First-principles data

- tavorite lithium cobalt fluorosulfate: r2SCAN+U volume 11 Å³/atom
- NaSn3SbTe5 (R3m): r2SCAN+rVV10 formation energy -0.4 eV/atom
- LiVN2 (P4/nmm): derived from the RPA on formation and cohesion (on PBEsol's orbitals) ΔE_f per N atom (RPA) -1.55 eV
- Mn2V4O13 (P-1): r2SCAN+U net magnetization 0.0 μ_B/atom